an O vacancy with added N near the interface of amorphous Al2O3 on amorphous InGa3Zn2O8, 0.8 Å into the amorphous InGa3Zn2O8 from interface 2 / HSE06 (remark: one site in one model; this method missed its lab check) / isotropic N-14 hyperfine coupling constant of the atom with the largest spin density, charge state +2: 37.6 MHz
substitutional nitrogen (N_O) with additional hydrogen near the a-HfO2/a-In3GaZn2O8 heterointerface, 6.4 Å into the a-In3GaZn2O8 from interface 1 / HSE06 (remark: one site in one model; the passivant doesn't stay bonded at the defect; this method missed its lab check) / isotropic N-14 hyperfine coupling constant of the atom with the largest spin density, charge state +3: 34.8 MHz
O vacancy with 2 N in place of 2 O beside it near the interface of amorphous Al2O3 on amorphous InGaZnO4, 2.0 Å into the a-Al2O3 from interface 1 / HSE06 (remark: one site in one model; this method missed its lab check) / isotropic N-14 hyperfine coupling constant of the atom with the largest spin density, charge state +3: 34.0 MHz
an O vacancy with added N near the interface of amorphous HfO2 on amorphous InGa3Zn2O8, 0.2 Å into the amorphous HfO2 from interface 1 / HSE06 (remark: one site in one model; this method missed its lab check) / isotropic N-14 hyperfine coupling constant of the atom with the largest spin density, charge state 0: 22.6 MHz
O vacancy with added N near the amorphous SiO2/amorphous InGaZnO4 interface, 3.3 Å into the a-InGaZnO4 from interface 1 / HSE06 (remark: one site in one model; this method missed its lab check) / isotropic N-14 hyperfine coupling constant of the atom with the largest spin density, charge state 0: 27.9 MHz
O vacancy with added N near the amorphous HfO2/amorphous InGaZn4O7 interface, 1.8 Å into the a-InGaZn4O7 from interface 1 / HSE06 (remark: one site in one model; this method missed its lab check) / isotropic N-14 hyperfine coupling constant of the atom with the largest spin density, charge state +2: 36.3 MHz
Ga vacancy near the interface of Al2O3 on GaN(0001), 0.8 Å deep in GaN from interface 1, the Ga-polar (0001) face of GaN in contact with Al2O3, coordinated by 3 N and 1 O / HSE06 (remark: one site in one model; this method missed its lab check) / isotropic N-14 hyperfine coupling constant of the atom with the largest spin density, charge state -2: 36.8 MHz
an O vacancy with added NH near the interface of amorphous HfO2 on amorphous In2O3, 6.5 Å into the amorphous In2O3 from interface 1 / HSE06 (remark: one site in one model; the passivant doesn't stay bonded at the defect; this method missed its lab check) / isotropic N-14 hyperfine coupling constant of the atom with the largest spin density, charge state +1: 28.2 MHz
N substituting for O, with extra H, close to the interface of amorphous Al2O3 with bixbyite-type In2O3(001), located in bixbyite-type In2O3 at a distance of 7.2 Å from interface 1 / HSE06 (remark: one site in one model; the passivant doesn't stay bonded at the defect; this method missed its lab check) / isotropic N-14 hyperfine coupling constant of the atom with the largest spin density, charge state +3: 28.1 MHz
N dangling bond bonded to three Ga, close to the interface of Si3N4 on polar GaN faces, 1.0 Å from the Si3N4/N-face GaN(000-1) interface (interface 2), on the GaN side / HSE06 (remark: one site in one model; this method missed its lab check) / isotropic N-14 hyperfine coupling constant of the atom with the largest spin density, charge state 0: 39.2 MHz
near-interface N-Ga3 dangling bond for Al2O3 on Al0.25Ga0.75N(0001), 1.2 Å from the Al2O3/N-face Al0.25Ga0.75N(000-1) interface (interface 2), on the Al0.25Ga0.75N side / HSE06 (remark: one site in one model; this method missed its lab check) / isotropic N-14 hyperfine coupling constant of the atom with the largest spin density, charge state 0: 33.1 MHz
Se vacancy with added N near the interface of amorphous HfO2 on monolayer WSe2, distance to interface 1 = 1.6 Å, in 1L-WSe2 / HSE06+D3(BJ) (remark: one site in one model; this method missed its lab check) / isotropic N-14 hyperfine coupling constant of the atom with the largest spin density, charge state 0: 26.9 MHz